First-principles data

We ran DFT (PBEsol) on TiSiO4 (space group Pmc21) (remark: without LO-TO splitting) and found that its highest Γ-point phonon frequency is 1147 cm⁻¹.

When trigonal C$_{2}$GeSi$_{2}$Sn (space group P3m1, No. 156) is calculated with DFT (PBE) (remark: without LO-TO splitting), the highest Γ-point phonon frequency is 756 cm⁻¹.

When monoclinic Pb$_{5}$SeTe$_{4}$ (space group C2/m, No. 12) is calculated with PET-MAD-S 1.6 (machine-learned potential) (remark: without LO-TO splitting), the highest Γ-point phonon frequency is 109 cm⁻¹.

We ran DFT (PBEsol) on monoclinic HfN$_{2}$O$_{2}$W (space group Pc, No. 7) (remark: without LO-TO splitting) and found that its highest Γ-point phonon frequency is 842 cm⁻¹.

We ran PBE+D3(BJ) on monoclinic GaIn$_{3}$SSe$_{3}$ (space group Pm, No. 6) (remark: without LO-TO splitting) and found that its highest Γ-point phonon frequency is 293 cm⁻¹.

When monoclinic CMoW (space group P2$_{1}$/c, No. 14) is calculated with DFT (PBE) (remark: without LO-TO splitting), the highest Γ-point phonon frequency is 711 cm⁻¹.

We ran PET-OMat-S (machine-learned potential) on GaBP2 (space group P3m1) (remark: without LO-TO splitting) and found that its highest Γ-point phonon frequency is 684 cm⁻¹.

We ran DFT (PBEsol) on monoclinic AsIn$_{3}$PSb (space group Cm, No. 8) (remark: without LO-TO splitting) and found that its highest Γ-point phonon frequency is 303 cm⁻¹.

When rhombohedral HgSSeZn (space group R3m, No. 160) is calculated with Stillinger-Weber (force field) (remark: without LO-TO splitting), the highest Γ-point phonon frequency is 408 cm⁻¹.

When TiTaGe2Si2 (space group C2) is calculated with PET-OMat-S (machine-learned potential) (remark: without LO-TO splitting), the highest Γ-point phonon frequency is 362 cm⁻¹.

When orthorhombic AlBiNiPd (space group Pmn2$_{1}$, No. 31) is calculated with PET-OMat-S (machine-learned potential) (remark: without LO-TO splitting), the highest Γ-point phonon frequency is 278 cm⁻¹.

We ran DFT (PBE) on trigonal MoN$_{4}$TaW$_{2}$ (space group P3m1, No. 156) (remark: without LO-TO splitting) and found that its highest Γ-point phonon frequency is 572 cm⁻¹.

When Ba2TiNbS6 (space group P-3m1) is calculated with DFT-LDA (remark: without LO-TO splitting), the highest Γ-point phonon frequency is 395 cm⁻¹.

When rhombohedral As$_{2}$MgSn (space group R3m, No. 160) is calculated with SevenNet-l3i5 (machine-learned potential) (remark: without LO-TO splitting), the highest Γ-point phonon frequency is 272 cm⁻¹.

When rhombohedral In$_{2}$SSe (space group R3m, No. 160) is calculated with PET-OMAD-S+D3(BJ) (machine-learned potential) (remark: without LO-TO splitting), the highest Γ-point phonon frequency is 284 cm⁻¹.

When orthorhombic Hf$_{3}$N$_{4}$Zr (space group Imm2, No. 44) is calculated with SevenNet-0 (machine-learned potential) (remark: without LO-TO splitting), the highest Γ-point phonon frequency is 632 cm⁻¹.

When orthorhombic Al$_{6}$Co (space group Immm, No. 71) is calculated with PET-OMat-S (machine-learned potential) (remark: without LO-TO splitting), the highest Γ-point phonon frequency is 400 cm⁻¹.

We ran DFT (PBEsol) on rhombohedral BrClTl$_{2}$ (space group R$\bar{3}$m, No. 166) (remark: without LO-TO splitting) and found that its highest Γ-point phonon frequency is 128 cm⁻¹.

When Cd2Zn3S3Te2 (space group R3m) is calculated with Stillinger-Weber (force field) (remark: without LO-TO splitting), the highest Γ-point phonon frequency is 437 cm⁻¹.

When Sr2HfTiO6 (space group I4/m) is calculated with DFT-LDA (remark: without LO-TO splitting), the highest Γ-point phonon frequency is 842 cm⁻¹.

When MoWSi4 (space group Cmmm) is calculated with DFT (PBEsol) (remark: without LO-TO splitting), the highest Γ-point phonon frequency is 441 cm⁻¹.

We ran PET-MAD-S 1.6 (machine-learned potential) on orthorhombic O$_{4}$TiW (space group Pmma, No. 51) (remark: without LO-TO splitting) and found that its highest Γ-point phonon frequency is 716 cm⁻¹.

We ran DFT-LDA on orthorhombic IrO$_{4}$Ti (space group Cmmm, No. 65) (remark: without LO-TO splitting) and found that its highest Γ-point phonon frequency is 792 cm⁻¹.

When LaPdRuSn2 (space group I-4m2) is calculated with DFT (PBE) (remark: without LO-TO splitting), the highest Γ-point phonon frequency is 207 cm⁻¹.

We ran PET-OMAD-S (machine-learned potential) on hexagonal C$_{2}$WZr (space group P$\bar{6}$m2, No. 187) (remark: without LO-TO splitting) and found that its highest Γ-point phonon frequency is 703 cm⁻¹.

We ran DFT (PBE) on tetragonal AgCeCuGe$_{2}$ (space group I$\bar{4}$m2, No. 119) (remark: without LO-TO splitting) and found that its highest Γ-point phonon frequency is 252 cm⁻¹.

We ran PET-OMat-S (machine-learned potential) on tetragonal NRuW (space group P4/nmm, No. 129) (remark: without LO-TO splitting) and found that its highest Γ-point phonon frequency is 681 cm⁻¹.

When V2Al5 (space group P4/mbm) is calculated with PET-MAD-S 1.6 (machine-learned potential) (remark: without LO-TO splitting), the highest Γ-point phonon frequency is 385 cm⁻¹.

We ran Stillinger-Weber (force field) on tetragonal S$_{2}$Se$_{2}$TeZn$_{5}$ (space group I$\bar{4}$m2, No. 119) (remark: without LO-TO splitting) and found that its highest Γ-point phonon frequency is 443 cm⁻¹.

We ran DFT (PBE) on trigonal NiPtSi (space group P3m1, No. 156) (remark: without LO-TO splitting) and found that its highest Γ-point phonon frequency is 369 cm⁻¹.

When orthorhombic C$_{3}$NbTa$_{2}$ (space group Immm, No. 71) is calculated with PET-OMat-S (machine-learned potential) (remark: without LO-TO splitting), the highest Γ-point phonon frequency is 609 cm⁻¹.

When Hg5SeTe4 (space group Cm) is calculated with MACE-MPA-0 (machine-learned potential) (remark: without LO-TO splitting), the highest Γ-point phonon frequency is 140 cm⁻¹.